DFT results

compound; case; theory; remark; binding energy of the Cu 2p3/2 photoemission line (zero at the Fermi level, calibrated using one measured line) [eV]; XPS chemical shift of Cu 2p3/2 from the substrate component [eV]
clean Cu(110); "surface Cu atom (bonded to 11 Cu, and to Co of the adsorbate; 1.2 Å below the adsorbate-free surface's top heavy atom) beside the adsorbed product of the step CoCp(CO)2 → Co(C5H5)(CO)* + CO*, coverage 0.93 per nm²"; PBEsol ΔSCF on r²SCAN+rVV10 geometries; "its lab check passed, but had no case like this; the product may have lower forms"; 932.70; -0.11